First-principles data

crystal	symmetry	case	functional	remark	result
cubic La2O3	Ia-3	interstitial Pd, with the pure elements as reservoirs	HSE06	a lower state may be missing; the guest may have taken a host atom's site; a hybrid suits this metal reservoir poorly; not checked against measurements	formation energy at the VBM for charge state -2 10.47 eV
hydroxylated monoclinic HfO$_{2}$(-111) surface (2.3 terminal OH/nm², 2.3 bridging OH/nm²)	-	N atom (in C8H20N2OTa; bonded to C and Ta, and to Hf of the surface) of the adsorbed product of the step O-Ta(NtBu)(NEt2)2* + H2O → O-Ta(NtBu)(NEt2)(OH)* + HNEt2 (earlier: Ta(NtBu)(NEt2)3 binds at O-H and loses NEt2 as HNEt2), surface coverage 0.76 nm⁻²	HSE06 ΔSCF on r2SCAN+rVV10 geometries	its lab check passed, but had no case like this; the product may have lower forms	N 1s core-level binding energy (CLBE, from the surface's pre-adsorption vacuum level, aligned to one measured peak) 401.59 eV
clean MgO(100) surface	-	W atom (in F5W; bonded to 5 F, and to 2 O of the surface) of the adsorbed product of the step WF6 → WF5* + F*, surface coverage 0.71 nm⁻²	r2SCAN ΔSCF on r2SCAN+rVV10 geometries	its lab check passed, but had no case like this; its calibration, in a metal, may not carry over; the product may have lower forms; less sure, as electrons probably drifted into a level that the hole pulls down; less sure for a transition metal in a compound	W 4f7/2 core-level binding energy (CLBE, from the surface's pre-adsorption vacuum level, aligned to one measured peak) 40.97 eV
cubic scandium sesquioxide	Ia-3	diffusion of interstitial Ga, path: the lowest for long-range travel, charge +3	r2SCAN	not checked against measurements	minimum eigenvalue of ΔP$_{ij}$ = P$_{ij}$(saddle) − ⟨P$_{ij}$(ground state)⟩, averaged over orientations, P being the elastic dipole tensor (positive for expansion) -1.2 eV; intermediate principal value of the saddle-point elastic dipole tensor relative to the orientation-averaged ground state (positive = expansive) 10.0 eV; largest eigenvalue of ΔP$_{ij}$ = P$_{ij}$(saddle) − ⟨P$_{ij}$(ground state)⟩ averaged over orientations (positive for lattice expansion) 13.2 eV
Ru(Me-amd)2(CO)2 adsorbed on Al-terminated RuAl(100) precovered with 1.9 Me-amd per nm²	-	1.61 nm² cell, Me-amd: N,N'-dimethylacetamidinate	r2SCAN+rVV10//rev-vdW-DF2	the same calculation in rev-vdW-DF2 missed its lab check on clean surfaces	energy of adsorption (negative = exothermic) -2.01 eV; weakening of adsorption relative to the clean surface (positive if weaker) 0.22 eV
CoCp2 adsorbed on a free monolayer of WS2	-	molecularly adsorbed at 0.72 per nm²	HSE06-D3//r2SCAN+rVV10	not checked against measurements; the gap nearly closes, so it's sensitive to the cell and method	adsorption energy, defined as E(adsorbate/surface) − E(surface) − E(free adsorbate) -0.67 eV
amorphous InGaZnO_x (In/Ga/Zn molar ratio 1/3/2)	-	In atom (bonded to 6 O; 3.63 Å from the defect) at an O vacancy holding one H (charge +1; as H on metal; the missing O was bonded to 3 Ga; nearest metals Ga at 1.8 Å, Ga at 1.8 Å, Ga at 3.3 Å, Ga at 3.4 Å and Ga at 3.4 Å)	LAK on r2SCAN geometries	such values missed their lab check, which had only other elements; a learned potential made the glass	¹¹⁵In NQCC (C_Q) -255 MHz
wurtzite gallium mononitride	-	N vacancy neighboring an In-on-Ga substitution, charge +3, atom: Ga with 3 N at 1.87 to 1.88 Å, 2.3 Å from the defect	PBEsol ΔSCF on r2SCAN geometries	such values missed their lab check, which had only other elements	Ga 2p core-level shift relative to the perfect crystal 1.87 eV
GaF$_{3}$(01-12) slab at its fivefold-coordinated site	-	reaction Ga(tfac)3* → Ga vacancy + Ga(tfac)3(g) (tfac = trifluoroacetylacetonate) at a top Ga atom (originally bonded to 5 F), surface unit cell of 2.01 nm²	r2SCAN+rVV10	not checked against measurements; a state may be metastable	E$_{des}$ of the etch product 3.04 eV
Ga–P bond cleavage in Ga(OH)$_{2}$(H$_{2}$O)-PH$_{2}$ (a cluster model of GaP) by HF in aqueous solution	-	direct mechanism with no adduct intermediate, 3 additional explicit waters, etchant concentration 1 mol/L	DLPNO-CCSD(T)/CBS//B3LYP-D4 plus ωB97M-V/SMD solvation	this method missed its lab check; the change with temperature is unreliable; the metal has fewer neighbors than in many solids, so may react far more easily than its film; the metal may hold too few waters; ωB97M-V's barriers on metals are below measured ones	decadic logarithm of the Eyring–Polanyi rate per bond in s⁻¹ at 80 °C with etchant at 1 mol dm⁻³ 1.8
the reactant complex of the gas-phase abstraction Al(C2H5)3 + Br → Al(CH3CH)(C2H5)2 + HBr	-	doublet	ωB97X-D3(BJ)	-	ΔS(298 K, 1 bar) relative to separated reactants -107.4 J/(mol K); bond length d_Al–Br of the additional bond between the two reacting species 2.30 Å; Al–Br Mayer BO (additional inter-reactant bond) 1.05; sum of Hirshfeld atomic charges Σq over the fragment from reactant 1 0.25 e; sum of atomic spin populations over the first reactant 0.97
chlorinated α-Al$_{2}$O$_{3}$(0001) surface with 5.1 nm⁻² terminal Cl and 5.1 nm⁻² bridging OH	-	N atom (in C9H24HfN3; bonded to 2 C and Hf) of the adsorbed product of the step O-H* + Hf(NEtMe)4 → O-Hf(NEtMe)3* + HNEtMe, surface coverage 0.73 nm⁻²	HSE06 ΔSCF on r2SCAN+rVV10 geometries	its lab check passed, but had no case like this; the product may have lower forms	N 1s core-level binding energy (CLBE, from the surface's pre-adsorption vacuum level, aligned to one measured peak) 404.87 eV